Calculated properties

When the (110) surface of zinc gallium sulfide in P$\bar{4}$2m is calculated with DFT (r2SCAN), the surface energy γ is 0.66 J m-2.
When the (12$\bar{3}$5) surface of W$_{4}$Tc in R$\bar{3}$m is calculated with DFT (r2SCAN), the surface energy γ is 3.45 J m-2.
We ran DFT (r2SCAN) on the (121) surface of Zr$_{2}$TaNb$_{2}$Mn$_{6}$Fe$_{2}$Al$_{2}$ in I$\bar{4}$ and found that its surface energy γ is 2.31 J m-2.
When the (100) surface of Cs5AgS2 in P21/c is calculated with DFT (r2SCAN), the surface energy γ is 0.18 J m-2.
When the (100) surface of tetragonal Cr$_{5}$Si$_{3}$ is calculated with DFT (r2SCAN), the surface energy γ is 1.85 J m-2.
We ran DFT (r2SCAN) on the (100) surface of Co2Be in Pnma (remark: perhaps lowered by a distortion) and found that its surface energy γ is 2.25 J m-2.
When the (130) surface of Bi$_{2}$TeO$_{6}$ in Cmce is calculated with DFT (r2SCAN), the surface energy γ is 0.97 J m-2.
When the (011) surface of CrIr$_{2}$MoO$_{10}$ in P1 is calculated with DFT (r2SCAN), the surface energy γ is 0.95 J m-2.
We ran DFT (r2SCAN) on the (001) surface of Ta$_{5}$Re$_{2}$Os$_{8}$Al$_{5}$ in P4/mmm and found that its surface energy γ is 2.77 J m-2.
We ran DFT (r2SCAN) on the (0001) surface of Os$_{2}$TaAl in P$\bar{3}$m1 and found that its surface energy γ is 3.07 J m-2.
We ran r²SCAN+rVV10 on the (101) surface of Cu$_{2}$GeSb$_{2}$S$_{6}$ in I$\bar{4}$2m and found that its surface energy γ is 0.36 J m-2.
When the (100) surface of MgCd2TeSe2 in I-4m2 is calculated with r²SCAN+rVV10, the surface energy γ is 0.47 J m-2.
We ran DFT (r2SCAN) on the (102) surface of chalcopyrite MgSiSb$_{2}$ and found that its surface energy γ is 0.57 J m-2.
We ran DFT (r2SCAN) on the (11$\bar{2}$0) surface of MnFeAl in P6$_{3}$/mmc (remark: perhaps lowered by a distortion) and found that its surface energy γ is 1.92 J m-2.
When the (311) surface of TiW$_{2}$Al in Fm$\bar{3}$m is calculated with DFT (r2SCAN) (remark: perhaps lowered by a distortion), the surface energy γ is 1.88 J m-2.
We ran r²SCAN+rVV10 on the (111) surface of KBiRe$_{2}$O$_{6}$ in Pmn2$_{1}$ (remark: may be polar) and found that its surface energy γ is 1.03 J m-2.
We ran DFT (r2SCAN) on the (101) surface of TcTe2O6 in P-421m and found that its surface energy γ is 0.60 J m-2.
We ran DFT (r2SCAN) on the (010) surface of Fe$_{7}$Al in C2/m and found that its surface energy γ is 2.43 J m-2.
When the (010) surface of NaAuNb$_{4}$Br$_{4}$F$_{24}$ in P$\bar{1}$ is calculated with r²SCAN+rVV10 (remark: perhaps lowered by a distortion), the surface energy γ is 0.36 J m-2.
We ran r²SCAN+rVV10 on the (123) surface of Hg$_{2}$SnSiAs$_{4}$ in I$\bar{4}$ and found that its surface energy γ is 0.70 J m-2.
We ran r²SCAN+rVV10 on the (10$\bar{2}$) surface of SbAs$_{3}$Te$_{6}$ in P2$_{1}$/m and found that its surface energy γ is 0.19 J m-2.
We ran DFT (r2SCAN) on the (001) surface of Mn$_{4}$IrPd$_{3}$ in P4mm and found that its surface energy γ is 1.78 J m-2.
We ran DFT (r2SCAN) on the (100) surface of vanadium(II) oxide in R$\bar{3}$m and found that its surface energy γ is 1.73 J m-2.
When the (11-20) surface of NbRu3SnSb3 in R3 is calculated with r²SCAN+rVV10, the surface energy γ is 1.02 J m-2.
When the (01-12) surface of NaSr2CdSnBi in P3m1 is calculated with r²SCAN+rVV10 (remark: may be polar), the surface energy γ is 0.69 J m-2.
When the (10-14) surface of Mg4NiMn3O8 in R-3m is calculated with r²SCAN+U, the surface energy γ is 2.25 J m-2.
We ran DFT (r2SCAN) on the (102) surface of Ti2MoFe4Sn in P4/mmm and found that its surface energy γ is 2.27 J m-2.
When the (10-17) surface of Nb2VMn3 in R-3m is calculated with DFT (r2SCAN), the surface energy γ is 2.68 J m-2.
We ran DFT-PBEsol on the (0001) surface of FeCo$_{3}$Ni$_{3}$B$_{3}$ in P6$_{3}$mc and found that its surface energy γ is 2.79 J m-2.
When the (11-20) surface of AlP3O6F6 in R-3c is calculated with r²SCAN+rVV10, the surface energy γ is 0.03 J m-2.
When the (021) surface of Mo$_{3}$B in Cmcm is calculated with DFT (r2SCAN), the surface energy γ is 2.92 J m-2.
We ran DFT (r2SCAN) on the (011) surface of Ag2TaSbO6 in Imma and found that its surface energy γ is 1.04 J m-2.